Simulation summary

Within PBEsol ΔSCF on r²SCAN+rVV10 geometries, a surface Zn atom (bonded to 4 O; 1.3 Å below the adsorbate-free surface's top heavy atom; one of 2 alike) beside reacted iPrOH (split into C3H7O (on Zn) and H (on O)) on hydroxylated wurtzite ZnO(0001), with 5.6 bridging OH per nm² (coverage 0.92 per nm²) (remark: the slab has an unscreened polarization field; the slab's own field lowers the top's lines by roughly 0.2 eV against the substrate's; other products may be lower) is found to have a Zn 2p3/2 relative binding energy (substrate line set to zero) of 0.56 eV.